Computed values

A gold–antimony defect pair (Au_Si–Sb_Si) in diamond cubic Si [Fd-3m] (charge 0, spin 1, about C3v symmetry, nucleus: Si with 4 Si at 2.34 to 2.36 Å, 5.85 Å from the atom with the most spin, mean of 3 alike) was studied in HSE06 (remark: the ground state is unsure; the isotropic part lacks core polarization), where its ²⁹Si A-tensor principal component of least magnitude equals -4.70 MHz, its middle principal silicon-29 HFC value by magnitude equals -4.84 MHz and its ²⁹Si A-tensor eigenvalue of greatest magnitude equals -8.90 MHz. Within r2SCAN+rVV10, a bilayer of BiTeBr (Te-Bi-Br from the bottom) with its upper layer shifted 5/6 of the cell's long diagonal from AbC CaB stacking (AbC AbC at 1/3, with sites lettered bottom first and anions capitalized) (remark: not checked against measurements) is found to have a stacking energy relative to AbC AbC of 57.01 meV per unit cell, an interlayer separation measured between the facing planes of atoms of 3.643 Å and a dipole potential step (upper vacuum relative to lower vacuum) of -1573.8 mV. A Zn atom (bonded to 4 O; 2.05 Å from the defect) at an O vacancy (charge +2; the missing O was bonded to 1 Ga and 3 Zn; nearest metals Zn at 2.0 Å, Zn at 2.0 Å, Ga at 2.2 Å, Zn at 2.8 Å and Ga at 3.0 Å) in amorphous In-Ga-Zn oxide (In:Ga:Zn = 1:3:6) was studied in r²SCAN (remark: not checked against measurements; a learned potential made the glass; includes a lasting rearrangement of the glass; without the cell's charged background, about 0.2 eV higher per unit of positive charge; with the core hole its sign may differ), where its ΔE_B(Zn 1s, initial state) with respect to the pristine-film Zn average equals 0.34 eV and its initial-state chemical shift of the Zn 1s XPS binding energy from the same atom's defect-free value equals 0.05 eV. the gas-phase dissociative electron attachment e⁻ + BMe2(NiPr2) → BMe(NiPr2)⁻ + CH3 was studied in B2GP-PLYP-D3(BJ)//ωB97X-D3(BJ) (remark: not checked against measurements), where its thermochemical threshold E_th(0 K) equals 4.33 eV. Within B2GP-PLYP-D3(BJ)//ωB97X-D3(BJ), gaseous Fe(C2H4)(CO)3 (name: tricarbonyl(ethylene)iron) (remark: not checked against measurements; a ground state's spin is unsure; spin-contaminated; this method's vertical and adiabatic electronic energies are in an impossible order, so at least one is poor) is found to have an adiabatic EA of 2.03 eV. Within r²SCAN, a silicon vacancy near the interface between SiO2 and Si(001) in model 3 (Δz = 7.6 Å into Si from interface 1, site with coordination 4 (all Si)) (remark: one site in one model; the same calculation in HSE06 missed its lab check) is found to have a +1/0 trap level above the silicon valence band edge of 0.06 eV, a 0/-1 trap level above the silicon valence band edge of 0.40 eV and a -1/-2 trap level above the silicon valence band edge of 0.75 eV. Diffusion of interstitial antimony in Al1 C1 Ti2 [P6_3/mmc] was studied in RPBE on r2SCAN geometries (remark: not checked against measurements), where its migration energy in the (001) plane equals 1.33 eV, its upper-bound activation energy for migration in three dimensions equals 8.70 eV and its solution energy at the highest saddle point, relative to bulk Sb equals 1.53 eV. An O atom (neighbours Ga at 1.85 Å (which has 4 O), Ga at 1.86 Å (4 O), In at 2.11 Å (5 O)) in a-In-Ga-O (cation ratio In:Ga = 1:2) (pristine, quenched model 8, 1 eV broadening, energies calibrated against the measured ZnO peak) was studied in LAK with a full core hole on r2SCAN geometries (remark: not checked against measurements; a learned potential made the glass), where its peak absorption cross section at the oxygen K edge (1st peak out of 4) equals 1.34 Mb, its oxygen K-edge photoabsorption cross section at peak 2 of 4 equals 1.12 Mb, its oxygen K-edge X-ray absorption cross section at peak 3 of 4 equals 0.43 Mb and its O K-edge XAS intensity at the top of peak 4 of 4 (as a cross section) equals 0.39 Mb. Within r2SCAN-D4//ωB97X-D3(BJ), gaseous PdH(hfac) (name: (hexafluoroacetylacetonato)hydridopalladium) (remark: not checked against measurements) is found to have a VIE of 9.43 eV, an AIE (cation rearranges) of 7.92 eV, a vertical electron affinity EA_v of 2.20 eV, an adiabatic EA of 2.50 eV and a vertical detachment energy of the anion of 3.17 eV. Within rev-vdW-DF2//r2SCAN+rVV10, the reaction Ta-O-H* + TiCl4 → Ta-O-TiCl3* + HCl (next cycle's ligand exchange; following O-H* + TaCl5 → O-TaCl4* + HCl and then O-TaCl4* + H2O → O-TaCl3(OH)* + HCl and then O-TaCl3(OH)* + H2O → O-TaCl2(OH)2* + HCl and then O-TaCl2(OH)2* + H2O → O-TaCl(OH)3* + HCl and then O-TaCl(OH)3* + H2O → O-Ta(OH)4* + HCl; the grafted Ta is bonded to one O and one OH of the surface) on α-cristobalite SiO2(101) with a single-silanol density of 4.9 nm⁻² (lateral cell size 1.63 nm²) (remark: r2SCAN+rVV10 missed its lab check on barriers) is found to have a reaction barrier with respect to the adsorbed initial state of 0.81 eV, a transition state energy E_TS referenced to the non-interacting reactants of -0.35 eV and a reverse energy barrier from the product state before desorption of 0.24 eV. O in a subsurface interstitial site below the mixed Si–Ti terminated (131) face of C54-phase TiSi2 (axes a < b < c, the most weakly bound atom of an adsorbed layer of 9.5 O atoms/nm² (7 per cell), with the others left on the surface, most stable site up to 2.15 Å deep) was studied in r2SCAN+rVV10 on rescaled rev-vdW-DF2 geometries (remark: the same calculation in rev-vdW-DF2 missed its lab check on pure metals), where its ΔE vs. O(ads) equals 0.21 eV. An added Al atom in NiSi2 [Fm-3m] (having taken the site of one Si, which it pushed off) was studied in r²SCAN (remark: the real crystal may never be dilute in its defects), where its off-site displacement of Al relative to the nearest Si site of the defect-free lattice equals 0.16 Å.